Calculations on hexagonal Rb3Bi [P6_3/mmc] (on the lattice of Cs3Bi) with DFT (r2SCAN) yield a mean distance to the nearest neighbour of 3.825 Å and a mean distance from the Rb site to its 12 nearest neighbours of 4.320 Å.
Calculations on orthorhombic CdHgSSe [Pmm2] (+3.6% biaxial strain in the (001) plane) with DFT (r2SCAN) yield a calculated band gap of 0.20 eV.